Calculated properties

Task: estimate the PBEsol result for tetragonal K₂SnSrTe₄ [I-42m, #121] (remark: without LO-TO splitting).
Answer: highest phonon wavenumber at q = 0 (without LO–TO splitting) 175 cm-1

Task: estimate the LDA (VWN) result for tetragonal ZrS (zirconium monosulfide) [P4/nmm, #129] (+1% biaxial strain in the (001) plane).
Answer: DOS near E_F (about ±0.2 eV) 0.711 states/eV per atom

Q: What does SevenNet-0 (machine-learned potential) give for monoclinic Ag₂GeHgS₃Te [Cm, #8] (+1.5% biaxial strain in the (001) plane)?
A: The cell volume per atom is 26 Å3/atom.

Q: What does PBEsol give for NiAs-type magnesium selenide (-1.5% biaxial strain in the (0001) plane)?
A: The lowest optical phonon frequency at Γ (imaginary shown as negative) is 128.5 cm-1, the average κ_L at 300 K is 6.147 W/mK, the κ_L perpendicular to c at 300 K is 5.360 W/mK, the c-axis lattice thermal conductivity at 300 K is 7.719 W/mK and the mean phonon thermal conductivity κ_ph at 300 K, excluding phonon-isotope scattering is 6.376 W/mK.

Task: estimate the rVV10 result for trigonal CrGa₂S₄ [P-3m1, #164] (+1.5% biaxial strain in the (0001) plane).
Answer: cell volume per atom 21 Å3/atom

Q: What does r2SCAN give for trigonal Mg₂N₂Zr [P-3m1, #164] (-1% uniaxial strain along [0001])?
A: The cell volume per atom is 14 Å3/atom.

Task: estimate the rVV10 result for Mg3Te2S [Cm].
Answer: CBM effective mass 0.22 mₑ

Q: What does HLE17 give for SrNiF6 [R-3m]?
A: The theoretical E_g is 1.9 eV.

Task: estimate the r2SCAN+rVV10+SOC result for orthorhombic Al₂In₂N₃Sb [Pmm2, #25].
Answer: formation enthalpy -0.5 eV/atom

Task: estimate the PBEsol result for orthorhombic Br₂Cl₂GeNa₂ [Cmmm, #65] (+1% uniaxial strain along [010]) (remark: without LO-TO splitting).
Answer: highest phonon wavenumber at q = 0 (without LO–TO splitting) 211 cm-1

Task: estimate the PBEsol result for triclinic AlSeTe [P1, #1] (on the lattice of ScTeSe) (remark: without LO-TO splitting).
Answer: highest phonon wavenumber at q = 0 (without LO–TO splitting) 367 cm-1

Q: What does PBEsol+DMFT give for RuIr5 [Cmmm]?
A: The maximum long-time d-shell magnetic moment in the paramagnetic phase is 0.110 μB, the instantaneous d-shell moment (maximum over sites) is 1.567 μB and the quasiparticle mass renormalisation is 1.041.

Q: What does r2SCAN+D3(BJ) give for tetragonal BiI₂O₂Sc [P4mm, #99] (on the lattice of YBiO2I2)?
A: The average nearest-neighbour interatomic distance is 2.594 angstrom and the ⟨d⟩ from the Sc site to its 4 NNs is 2.166 angstrom.

Q: What does r2SCAN give for Cd2Mg3ZnTe6 [P1]?
A: The mean high-frequency relative permittivity is 6.118 and the direction-averaged n(0) is 2.474.

Task: estimate the r2SCAN result for normal spinel magnesium aluminate (+1.2% uniaxial strain along [111]).
Answer: lowest optical phonon frequency at Γ (imaginary shown as negative) 260.9 cm-1, mean high-frequency relative permittivity 2.908, direction-averaged n(0) 1.705 and birefringence (n_e − n_o) 0.007
In the lab, unstrained MgAl2O4 (Fd-3m) shows an electronic permittivity of 3 (square of refractive index). In the lab, unstrained MgAl2O4 (spinel, Fd-3m) shows a refractive index of 1.72 (visible light).

Q: What does PBEsol give for tetragonal CaHf₂Ir₂ [I4/mmm, #139]?
A: The basal-plane resistivity scaling figure of merit (ρ_0λ) is 19.71 10⁻¹⁶ Ω m², the (ρλ)_c is 13.20 10⁻¹⁶ Ω m², the polycrystalline Poisson's ratio ν (Hill average) is 0.376, the longitudinal wave speed c_L in a polycrystal is 3.859 km/s, the polycrystalline transverse sound velocity is 1.719 km/s and the Θ_D (elastic) is 207.6 K.